Simulation summary

Ni7MnO8 (space group Fm-3m, #225) | r2SCAN+U | maximum local magnetic moment: 4.17 μB | volume magnetization μ0M: 0.23 T | energy gain of the FM state over the most stable alternative spin configuration: -100 meV per magnetic atom
SmZr2N3 (space group C2/m, #12) | DFT-r2SCAN | elastic shear modulus: 149 GPa | Young's modulus E: 365 GPa
K3NaSn4O6 (space group R3, #146) | DFT-HSE06 | volume per atom: 20.4 Å³/atom
In12Sn5Te12 (space group I-43m) | r2SCAN+rVV10 | elastic shear modulus: 16 GPa | Young's modulus E: 41 GPa
Ni3Ga2Si4 (space group Immm, #71), (101) surface, no spin | DFT-r2SCAN | surface energy σ: 1.34 J/m^2
PdPtIn2 (space group P4/mmm, #123) | DFT-r2SCAN | elastic shear modulus: 28 GPa | Young's modulus E: 80 GPa
ZnGa3Ge2As3Te (space group P-3m1, #164), (0001) surface | DFT-r2SCAN | surface energy σ: 0.07 J/m^2
Lu15In4ZrN20 (space group R3m, #160), (01-15) surface | DFT-r2SCAN | surface energy σ: 1.25 J/m^2
ordered Mg0.5Cd0.5S (space group Pna2_1, #33) | DFT-HSE06 | total magnetic moment per atom: 0.00 μ_B/atom
BaW24Al4Ge2B24 (space group P-42m, #111) | DFT-r2SCAN | elastic shear modulus: 128 GPa | Young's modulus E: 315 GPa
Mg11GaSe8S4 (space group P1, #1) | HSEsol | enthalpy of formation: -1.35 eV per atom
Ca2ZnGaAsO3 (space group P4/nmm, #129) | DFT-r2SCAN | total magnetic moment per atom: 0.00 μ_B/atom
Nb5Ge2Sb (space group I4/mcm, #140) | DFT-r2SCAN | enthalpy of formation: -0.47 eV per atom
Sc2Os (space group Pnma, #62) | DFT-r2SCAN | bulk modulus: 113 GPa
half-Heusler NbRuSb (space group F-43m) | DFT-HSE06 | computed Eg: 1.01 eV
Ir2Mo3O12 (space group Pbcn, #60) | r2SCAN+U | bulk modulus: 50 GPa